Computed values

r²SCAN run on V_O + N near the interface of a-HfO2 on a-In3GaZn2O8, 0.5 Å from interface 1 on the amorphous In3GaZn2O8 side (remark: one site in one model; a metastable level in HSE06; the glass itself may hold the carrier; the same calculation in HSE06 missed its lab check) finished: transition level above valence band of amorphous In3GaZn2O8 (+1/0) = 0.14 eV
HSE06 run on V_O + S near the interface of a-Al2O3 on a-In3GaZn2O8, 0.4 Å from interface 1 on the amorphous Al2O3 side (remark: one site in one model; a metastable level; this method missed its lab check) finished: transition level above valence band of amorphous In3GaZn2O8 (+3/+2) = 0.89 eV, transition level above valence band of amorphous In3GaZn2O8 (+2/+1) = 2.15 eV, transition level above valence band of amorphous In3GaZn2O8 (+1/0) = 1.32 eV